Computed values

ScBiS₃ [R3c] | HSE06 hybrid DFT | lowest optical phonon at the zone centre (negative if imaginary): 46.54 cm⁻¹
CrPt [P4/mmm] | DFT-LDA (remark: not the ground state) | density of states within about 0.2 eV of the Fermi level: 1.320 states/eV per atom | mean Fermi velocity: 3.097 10⁵ m/s | spin polarisation near the Fermi level: 6.55 % | largest spin moment on one atom: 0.179 μB; vs lab value: CrPt (CuAu (L1_0) type, P4/mmm): ordered moment = 2.24 μB (for Cr, 298 K, neutron diffraction)
Ca₄Ga₂Al [R3̄m] | r2SCAN+SOC | formation energy: -0.33 eV per atom
ScYPtGa [Amm2] | PET-OMAD-S (machine-learned potential) | formation energy: -0.91 eV per atom
LaAlTa₂O₈ [P2/m] | MACE-MPA-0 (machine-learned potential) | shear modulus (Hill average): 73.21 GPa | Young's modulus (Hill average): 192.1 GPa | Poisson's ratio (Hill average): 0.312 | longitudinal speed of sound in a polycrystal: 6.084 km/s | transverse speed of sound in a polycrystal: 3.180 km/s | elastic Debye temperature: 455.9 K
BaMgBiF [P4/nmm], -1% biaxial strain in the (001) plane | r2SCAN meta-GGA | static dielectric constant: 14.9
YMn2Si2 [I4/mmm], on the lattice of ScMn2Si2 | PBEsol+SOC | density of states within about 0.2 eV of the Fermi level: 0.512 states/eV per atom | largest spin moment on one atom: 1.683 μB | largest orbital moment on one atom, in size: 0.026 μB; vs lab value: unstrained YMn2Si2 (I4/mmm): ordered moment = 2.4 μB (for Mn)
CO₂ [C2], -3% biaxial strain in the (001) plane | r2SCAN+D3(BJ) | mean electronic relative permittivity: 2.711 | long-wavelength refractive index (mean over directions): 1.647; vs lab value: unstrained CO2 (solid, Pa-3): refractive index = 1.41 (at 589 nm)